formula & space group & system & method & distance between P and its nearest B neighbour [angstrom] & P–B stretching force constant for the nearest B atom [eV/Å²] \\
\hline
BN & F$\bar{4}$3m & interstitial phosphorus atom (P$_{\mathrm{i}}$), charge state +1 & r2SCAN & 1.89 & 12.6 \\